Computed values

According to r²SCAN, CdHf2O6Sr (space group #146) has a volume of 13 Å³ per atom.
According to a test of r2SCAN+U's magnetic order (no splitting calculated), Mn2O6Te (space group #14) has a mean altermagnetic splitting in HSE06 of 0.000 eV.